Formula & Symmetry & Theory & Bulk modulus B$_{0}$ [GPa] \\
\hline
RuSrTeO$_{6}$ & P312 & PBEsol & 101 \\
Ca$_{2}$NBr & R3m & PBEsol & 59 \\
ZrTa$_{2}$Ge$_{6}$ & C222 & PBEsol & 152 \\
La$_{2}$Br$_{4}$ICl & Amm2 & r²SCAN & 15 \\
Zn$_{2}$STe & P3m1 & PET-OMAD-S (machine-learned potential) & 59 \\
CuMo$_{3}$ & Pm$\bar{3}$n & PBEsol & 257 \\
Ru$_{4}$Sr$_{2}$Ge$_{2}$AsP & Amm2 & PBEsol & 95 \\
Cu$_{3}$PSe$_{4}$ & I$\bar{4}$2m & PBEsol & 75 \\
Hg2BeSSe2 & P3m1 & PBEsol & 57 \\
BaTiP2 & R-3m & HSE06 & 76 \\
YCuSrSe$_{3}$ & P2$_{1}$/m & PBEsol & 52 \\
La$_{3}$KCs$_{2}$Te$_{6}$ & C2/m & PBEsol & 27 \\
Cs2TeN2 & R-3m & AM05 & 12 \\
Sr$_2$ZnPbTe$_4$ & P2/m, #10 & PET-OMAD-S (machine-learned potential) & 39 \\
InAl5GaP4Sb3 & Cm & PET-OMat-S+D3(BJ) (machine-learned potential) & 65 \\
La$_{6}$As$_{2}$SbBi$_{3}$ & C2/m & PBEsol & 59 \\
Al$_{5}$Ni & C2/m & PET-OMAD-S (machine-learned potential) & 108 \\
AgCuLa$_{2}$Cd$_{2}$P$_{4}$ & Cm & PBEsol & 79 \\
Mo$_{6}$GeSi$_{2}$ & P$\bar{6}$2m & PBEsol & 250 \\
PtTa & Cmcm & PET-OMAD-S (machine-learned potential) & 244 \\
Zn$_{5}$Cd$_{2}$S$_{5}$Te$_{2}$ & R3m & PBEsol & 62 \\
YSbO4 & P21/c & PBEsol & 160 \\
Cd$_{5}$MgSe$_{2}$Te$_{4}$ & P3m1 & PBEsol & 43 \\
CdLiCsS$_{2}$ & I$\bar{4}$m2 & PBEsol & 28 \\